Computed values

Q: What does revPBE+D3 give for a freestanding sheet of CaCdCl4 (+1.5% in-plane uniaxial strain perpendicular to the shortest lattice vector)?
A: The ionisation energy is 8.1 eV.

Task: estimate the DFT (PBE) result for a freestanding sheet of CuBr.
Answer: ionisation energy 5.3 eV

Q: What does r2SCAN meta-GGA give for a sheet of PbS?
A: The ionisation energy is 4.6 eV.

Task: estimate the HSE06@PBE result for a sheet of InS.
Answer: ionisation energy 6.2 eV

Q: What does optB88-vdW give for a freestanding sheet of HfZrSe4 (biaxial in-plane strain ε = +3%)?
A: The ionisation energy is 6.1 eV.

Task: estimate the r2SCAN meta-GGA result for a freestanding sheet of Sb2SeTe2 (uniaxial strain εxx = +0.75%, x ∥ shortest lattice vector) (remark: doubtful).
Answer: ionisation energy 5.1 eV

Q: What does DFT (PBE) give for a freestanding sheet of SnBiSbTe4?
A: The ionisation energy is 5.1 eV.

Task: estimate the HSE06 hybrid DFT result for a freestanding sheet of GeSe (biaxial in-plane strain ε = -1.5%).
Answer: ionisation energy 4.1 eV

Q: What does DFT (PBE) give for a sheet of WMoS4 (+0.75% biaxial strain in its plane)?
A: The ionisation energy is 5.8 eV.

Q: What does HSE06 hybrid DFT give for a freestanding sheet of Sn2S3Se (remark: doubtful: the cells may differ in a second way, such as a distortion that only some of them made, so their differences needn't come from the stated change)?
A: The ionisation energy is 7.0 eV.

Task: estimate the RPBE result for a freestanding sheet of InTeI.
Answer: ionisation energy 6.0 eV

Task: estimate the DFT (PBEsol) result for a sheet of HgI2.
Answer: ionisation energy 6.2 eV

Task: estimate the HSE06@PBE result for a freestanding sheet of SnGeBi4Te8 (+1.5% in-plane uniaxial strain perpendicular to the shortest lattice vector).
Answer: ionisation energy 5.2 eV

Task: estimate the PBE+D4 result for a freestanding sheet of ZnHgBr4 (biaxial in-plane strain ε = +1.2%).
Answer: ionisation energy 6.8 eV

Task: estimate the DFT (PBE) result for a freestanding sheet of CdCoBr4 (biaxial in-plane strain ε = -2%).
Answer: ionisation energy 6.2 eV

Q: What does DFT (PBEsol) give for a freestanding sheet of GeP?
A: The ionisation energy is 5.6 eV.

Task: estimate the HSE03 result for a freestanding sheet of TiS2.
Answer: ionisation energy 6.0 eV

Q: What does MS2 give for a freestanding sheet of Sb2Se3?
A: The ionisation energy is 5.3 eV.

Task: estimate the rSCAN result for a freestanding sheet of NbS2Cl2.
Answer: ionisation energy 6.0 eV

Task: estimate the DFT (PBEsol) result for a freestanding sheet of InGaTe2 (remark: doubtful).
Answer: ionisation energy 5.3 eV

Q: What does HSE06 hybrid DFT give for a freestanding sheet of Hf4S3Te3Se2 (biaxial in-plane strain ε = +1%)?
A: The ionisation energy is 5.2 eV.

Task: estimate the DFT-LDA result for a sheet of Cd2ZnCl6 (+2.4% biaxial strain in its plane).
Answer: ionisation energy 8.0 eV

Q: What does HSE06 hybrid DFT give for a freestanding sheet of HfZrS4 (biaxial in-plane strain ε = +3%)?
A: The ionisation energy is 7.1 eV.

Task: estimate the DFT (PBEsol) result for a freestanding sheet of GeTaVS6.
Answer: ionisation energy 5.6 eV